With r²SCAN+D3(BJ), we obtain for Bi substituting for Te in AgHg2InTe4 (space group I-42m) (1 in 16) (remark: doubtful: the moment doesn't fit the electron count, so bands are partly filled on this k-mesh) a total spin moment per cell of 0.594 μ_B and a maximum spin magnetic moment on a single atom of 0.121 μ_B.